First-principles data

NpRh2Ge2 in I4/mmm, #139 by r²SCAN+SOC => net magnetization 0.83 Bohr magnetons per atom
(100) FeCo3Pd3 surface in Imm2, #44, 4.0 Å thick film by r²SCAN => net magnetization 1.48 Bohr magnetons per atom
(11-20) PtFeO2 surface in R-3m, #166, 5.6 Å thick film by r²SCAN => net magnetization 1.23 Bohr magnetons per atom
Cu2MoBr6 in R-3, #148, atomically thin sheet, 1L by TM => net magnetization 0.22 Bohr magnetons per atom
(110) Co3Pt5 surface in P4/mmm, #123, 3.8 Å thick film by r²SCAN => net magnetization 1.12 Bohr magnetons per atom
CeRuAsO in P4/nmm, #129 by r²SCAN+SOC => net magnetization 0.17 Bohr magnetons per atom
Ni3AlAg2Cu9 in Cm, #8 by mBEEF => net magnetization 0.08 Bohr magnetons per atom
(110) RuCo2Al3 surface in P4/mmm, #123, 4.1 Å thick film by GGA-PBEsol (remark: doubtful) => net magnetization 0.22 Bohr magnetons per atom